Simulation summary

marcasite-type OsAs$_2$ (T/K = 600) was studied in DFT (r2SCAN), where its frequency below which heat is carried in 100 nm grains (50%) equals 114 cm-1 and its frequency below which heat is carried in 100 nm grains (90%) equals 213 cm-1.

tetragonal K$_4$CdV$_5$O$_{15}$Cl (space group P4, tetragonal) was studied in DFT (r2SCAN) (remark: signs depend on the cell's orientation), where its piezoelectric stress coefficient (e14) equals 0.15 C/m², its piezoelectric stress coefficient (e15) equals 0.29 C/m², its piezoelectric stress coefficient (e31) equals 0.18 C/m² and its piezoelectric stress coefficient (e33) equals 0.54 C/m².

P-type conduction in tetragonal TaO(PO$_4$) was studied in HSE06+SOC, where its highest power factor over relaxation time (300 K) equals 26 ×10¹⁰ W/(m K² s), its highest power factor over relaxation time (600 K) equals 49 ×10¹⁰ W/(m K² s) and its highest power factor over relaxation time (900 K) equals 62 ×10¹⁰ W/(m K² s).

monoclinic Ba$_6$ZnRu$_2$O$_{12}$ (space group C2/m, monoclinic) (T/K = 300) was studied in DFT (r2SCAN), where its frequency below which heat is carried (50%) equals 48 cm-1 and its frequency below which heat is carried (90%) equals 132 cm-1.

orthorhombic CaMgO$_2$ (space group Pmmn, orthorhombic) was studied in DFT (r2SCAN), where its highest phonon frequency equals 656 cm-1, its highest longitudinal phonon frequency at gamma equals 656 cm-1, its mean phonon frequency equals 331 cm-1, its Debye temperature of the mean phonon frequency equals 635 K, its widest phonon gap equals 0 cm-1 and its zero point energy equals 61.6 meV/atom.

Within r²SCAN+rVV10, rhombohedral TlDySe$_2$ (space group R$\bar{3}$m, rhombohedral) (T/K = 600) is found to have a lattice thermal conductivity of 0.74 W/(m K), an isotopically pure lattice thermal conductivity of 0.74 W/(m K), a lattice thermal conductivity in 100 nm grains of 0.63 W/(m K), a lattice thermal diffusivity of 0.51 mm²/s, an isochoric heat capacity of 1.45 MJ/(m³ K) and a heat capacity weighted anharmonic linewidth percent of frequency of 6.8.

Within r²SCAN+rVV10, orthorhombic CuS$_2$F (space group C222$_1$, orthorhombic) is found to have an energy of formation of -0.7 eV/atom.

rhombohedral Sr$_3$Ta$_4$O$_{12}$F$_2$ (space group R$\bar{3}$m, rhombohedral) was studied in DFT (r2SCAN), where its highest mode slope equals 6.2 cm-1/GPa, its highest mode Gruneisen parameter equals 1.02, its least Gruneisen parameter of modes from 50 cm-1 equals -0.29 and its bulk modulus equals 145 GPa.

Within DFT (r2SCAN), tetragonal ReGaSi (space group P4/nmm, tetragonal) (T/K = 600) is found to have a lattice thermal conductivity of 7.1 W/(m K), an isotopically pure lattice thermal conductivity of 7.2 W/(m K), a lattice thermal conductivity in 100 nm grains of 5.5 W/(m K), a lattice thermal diffusivity of 2.4 mm²/s, an isochoric heat capacity of 2.95 MJ/(m³ K) and a heat capacity weighted anharmonic linewidth percent of frequency of 1.5.

Within r²SCAN+SOC, electron transport in monoclinic CuGaSeS (space group Cc, monoclinic) is found to have a highest power factor over relaxation time (with a coefficient of at least 100 microvolt per K, 900 K) of 6.9 ×10¹⁰ W/(m K² s).

Within DFT (r2SCAN), tetragonal Mg$_2$TiO$_4$ (T/K = 600) is found to have a cubic forces at classical thermal displacements percent of harmonic of 21, a four phonon percent of heat carrying phonons scattering of 7 and a tunnelling percent of conductivity of 19.

Within PBEsol+SOC, aurostibite (AuSb$_2$) is found to have a phonon energy below which half of the resistivity at 77 K lies of 6.4 meV.